Crystal & Symmetry & Functional & Largest lasting moment of a d shell in the paramagnet [μB] & Largest instantaneous moment of a d shell [μB] & Mass enhancement of the quasiparticles \\
\hline
W₄Ru & I4/m & PBEsol+DMFT & 0.140 & 1.549 & 1.055 \\